Formula, Symmetry, Case, Theory, Remark, Result
Ca2Mn3FeC4, C2, -, DFT-r2SCAN, doubtful, magnetic moment per atom 0.16 μB per atom
Nb5Co, "P4/mmm, no. 123", -, PET-OMat-S (machine-learned potential), -, mean atomic volume 17.1 A^3/atom
FeIr2(11-20) surface, "P-3m1, no. 164", film thickness 6.7 Å, vdW-DF-cx, -, magnetic moment per atom 0.93 μB per atom
RbHS(11-20) surface, "R3m, no. 160", film thickness 7.7 Å, DFT-HSE06, -, surface energy 0.18 J m⁻²
ordered Sn0.125Ge0.75Si0.125, "Cm, no. 8", -, DFT-r2SCAN, -, unit cell dimension a 26.70 angstrom; cell parameter along the b axis 4.072 angstrom; c 7.058 angstrom
ordered Ga0.2Al0.8N(110) surface, "I4/m, no. 87", film thickness 9.1 Å, DFT-r2SCAN, -, ionization energy 5.04 eV
TaV3Te8, "P-6m2, no. 187", "Va_{Te}^{0} (site 2 of 4), 36 atoms/cell", rVV10, -, "avg. 1NN radial relaxation around the defect (+ outward, − inward) 0.537 angstrom; greatest distance moved by any host atom 1.798 angstrom"
RbCdSbBr6, P312, -, PET-OMat-S (machine-learned potential), -, bulk modulus K 11 GPa
Mo3VSe3Te5, P3m1, -, DFT-HSE06, -, mean density of states in a window of roughly ±0.4 eV centred on EF 0.103 states/eV per atom; spin polarisation in the vicinity of the Fermi level 19.12 %; highest spin moment of any atom 1.574 Bohr magnetons
Sn3Ge2Si2, "P1, no. 1", "Al_{Si} (next to 3 Ge and 1 Si), 1 out of 8", r²SCAN+SOC, doubtful: it includes the strain energy of another functional's geometry, energy of substitution -0.27 eV
M-YTaO4, "C2/c, no. 15", "Fe_{Ta}, 1 out of 4", MS2, doubtful: it includes the strain energy of another functional's geometry, energy of substitution 7.33 eV
B2 CoAl, -, -, DFT (LDA), -, mean density of states in a window of roughly ±0.4 eV centred on EF 0.481 states/eV per atom
ordered W0.5Mo0.5S0.5Te1.25Se0.25, "Cm, no. 8", -, PBEsol+DMFT, -, largest lasting magnetic moment of any d shell in the paramagnetic regime 0.037 Bohr magnetons; largest instantaneous d-shell magnetic moment 1.764 Bohr magnetons
TiCu6Al, "Pmm2, no. 25", -, SG4, -, mean density of states in a window of roughly ±0.4 eV centred on EF 0.465 states/eV per atom
Ru4Al3B2, P4/mmm, "neutral B vacancy, 36-atom cell, from the pure elements", DFT-r2SCAN, -, formation energy 1.69 eV
HfZrV4, F-43m, "neutral Zr-on-V antisite, 24-atom cell, from the pure elements", r²SCAN+SOC, doubtful: it includes the strain energy of another functional's geometry, formation energy 0.55 eV
RuAsSe(001) surface, "P2_1/c, no. 14", film thickness 14.1 Å, DFT-PBEsol, -, surface energy 1.14 J m⁻²
Ti5Ru4Pd, "P4/mmm, no. 123", -, PET-OMat-S (machine-learned potential), without LO-TO splitting, maximum zone-center phonon frequency (no LO-TO splitting) 347 cm-1
Cr5B2Ge, "I4/mcm, no. 140", "Ge_{B}^{0}, 32 atoms/cell", DFT-r2SCAN, -, "avg. 1NN radial relaxation around the defect (+ outward, − inward) 0.164 angstrom; greatest distance moved by any host atom 0.296 angstrom"
BiGaO3, "P2_1/c, no. 14", "Vac_{Ga}^{0}, 40 atoms/cell", LMBJ, -, net spin magnetic moment per cell 1 Bohr magnetons; highest spin moment of any atom 0.261 Bohr magnetons
Sn3Sb2Se6, "P-31m, no. 162", "Cu_{Sn} (site 2 of 2), 1 out of 9", vdW-DF-cx, doubtful, mean density of states in a window of roughly ±0.4 eV centred on EF 0.215 states/eV per atom
Zr2TiGe2, "P4/mbm, no. 127", -, MS1, -, mean density of states in a window of roughly ±0.4 eV centred on EF 0.830 states/eV per atom
4H(a)-TaSe2, -, "Ti_{Ta} (site 2 of 3), 1 out of 16", rVV10, -, mean density of states in a window of roughly ±0.4 eV centred on EF 0.675 states/eV per atom
Ti6O, "P-31c, no. 163", "Se_{O}, 1 out of 6", DFT-HSE06, -, energy of substitution 5.23 eV
YCuSTe(010) surface, "P2_1/c, no. 14", film thickness 3.7 Å, DFT-PBEsol, -, calculated lowest direct bandgap 1.666 eV
CuSO4, P-42c, "(101) surface, 11.8 Å film", DFT-r2SCAN, -, E_vac − EF 7.89 eV
La5Sb3Br, "P6_3/mcm, no. 193", -, DFT-HSE06, -, mean density of states in a window of roughly ±0.4 eV centred on EF 0.576 states/eV per atom
Cu2ZnBr4, P-42m, -, PET-OMat-S+D3(BJ) (machine-learned potential), -, ΔEf -0.68 eV atom⁻¹
Nb3V2N5, Cm, -, MACE-MPA-0 (machine-learned potential), -, ΔEf -0.95 eV atom⁻¹
CaPd12, "P6/mmm, no. 191", -, DFT-HSE06, -, bulk modulus K 139 GPa
tetragonal BaTiO3, P4mm, "Zr substituting for Ti, 1 in 8", DFT-HSE06, -, unit cell dimension a 3.989 angstrom; c 4.102 angstrom; avg. dopant–NN distance (6 neighbors) 2.093 angstrom; relative change in volume per atom 1.481 %
TeSe2, "C2/m, no. 12", "ultrathin sheet, 2-layer-thick film", rVV10, -, calculated band gap Eg 0.73 eV